crystal  symmetry  system  functional  ionization energy [eV]
KVOF$_{4}$(010) surface  P2$_{1}$/c  -  r2SCAN meta-GGA  8.91
MgNb2O6  P42/mnm  (110) surface  r2SCAN meta-GGA  7.50